compound & symmetry & functional & result \\
\hline
Ba2AgIn2 & C2/m & r2SCAN meta-GGA & n(In 5p) per atom summed over filled states 2.8; occupied In 5p band center relative to the Fermi level -1.37 eV \\
ScGaTe$_{3}$ & Pnma & r2SCAN+rVV10 & 44 component of the elastic stiffness tensor in Voigt notation 11.7 GPa; 55 component of the elastic stiffness tensor in Voigt notation 17.9 GPa; 66 component of the elastic stiffness tensor in Voigt notation 18.6 GPa \\